PBE0 run on CsCuCdSe2 [No. 67] finished: calculated band gap = 3.41 eV
LDA (VWN) run on Zn2Al2S2Se3 [P-3m1] finished: calculated band gap = 0.36 eV
r²SCAN+rVV10 run on Ca5S4Se [C2/m] finished: calculated band gap = 2.64 eV
r²SCAN0 run on KLi2As [R-3m] finished: calculated band gap = 1.97 eV